According to r2SCAN+rVV10, Y6AsTe5 [C2/m, No. 12] has a reflectivity at 450 nm of 18 %, a reflectivity at 550 nm of 16 %, a reflectivity at 633 nm of 27 % and a reflectivity at 650 nm of 30 %. At the r²SCAN level, Al5Ni2TaTi2 [P4/mbm, No. 127] shows a reflectivity at 450 nm of 43 %, a reflectivity at 550 nm of 53 %, a reflectivity at 633 nm of 57 % and a reflectivity at 650 nm of 58 %. At the r²SCAN level, Al8AuRh2 [C2/m, No. 12] shows a reflectivity at 450 nm of 55 %, a reflectivity at 550 nm of 53 %, a reflectivity at 633 nm of 52 % and a reflectivity at 650 nm of 52 %. At the r²SCAN level, Ag6S2F [C2/m, No. 12] shows a reflectivity at 450 nm of 35 %, a reflectivity at 550 nm of 33 %, a reflectivity at 633 nm of 31 % and a reflectivity at 650 nm of 31 %. At the r²SCAN level, SrPtAs [P63/mmc] shows a reflectivity at 450 nm of 30 %, a reflectivity at 550 nm of 55 %, a reflectivity at 633 nm of 61 % and a reflectivity at 650 nm of 61 %. According to r²SCAN, Al4Ca5 [C2/m, No. 12] has a reflectivity at 450 nm of 50 %, a reflectivity at 550 nm of 64 %, a reflectivity at 633 nm of 59 % and a reflectivity at 650 nm of 59 %. According to r²SCAN, ThY3Li4S8 [R-3m, No. 166] has a reflectivity at 450 nm of 18 %, a reflectivity at 550 nm of 15 %, a reflectivity at 633 nm of 11 % and a reflectivity at 650 nm of 11 %. According to r2SCAN+rVV10, NaCl-type ErSb has a reflectivity at 450 nm of 38 %, a reflectivity at 550 nm of 39 %, a reflectivity at 633 nm of 39 % and a reflectivity at 650 nm of 40 %. According to r²SCAN, PdY2 [Pnma, No. 62] has a reflectivity at 450 nm of 39 %, a reflectivity at 550 nm of 51 %, a reflectivity at 633 nm of 53 % and a reflectivity at 650 nm of 54 %. According to r²SCAN, Al8Sc3Ca [R3m, No. 160] has a reflectivity at 450 nm of 55 %, a reflectivity at 550 nm of 63 %, a reflectivity at 633 nm of 61 % and a reflectivity at 650 nm of 60 %. At the r2SCAN+rVV10 level, AuBaTe2 [I-42d, No. 122] shows a reflectivity at 450 nm of 29 %, a reflectivity at 550 nm of 31 %, a reflectivity at 633 nm of 28 % and a reflectivity at 650 nm of 29 %. According to r²SCAN, LaNiAlN [P4/nmm] has a reflectivity at 450 nm of 34 %, a reflectivity at 550 nm of 32 %, a reflectivity at 633 nm of 31 % and a reflectivity at 650 nm of 31 %. At the r²SCAN level, GaMg5Ca6 [Immm, No. 71] shows a reflectivity at 450 nm of 58 %, a reflectivity at 550 nm of 63 %, a reflectivity at 633 nm of 60 % and a reflectivity at 650 nm of 60 %. According to r²SCAN, Zr2FeZn [P4/mmm] has a reflectivity at 450 nm of 50 %, a reflectivity at 550 nm of 48 %, a reflectivity at 633 nm of 49 % and a reflectivity at 650 nm of 49 %. According to r²SCAN, AlInSr [C2/m, No. 12] has a reflectivity at 450 nm of 60 %, a reflectivity at 550 nm of 62 %, a reflectivity at 633 nm of 57 % and a reflectivity at 650 nm of 57 %. According to r²SCAN, Ir2TiHfLa [I-4m2, No. 119] has a reflectivity at 450 nm of 43 %, a reflectivity at 550 nm of 47 %, a reflectivity at 633 nm of 55 % and a reflectivity at 650 nm of 56 %.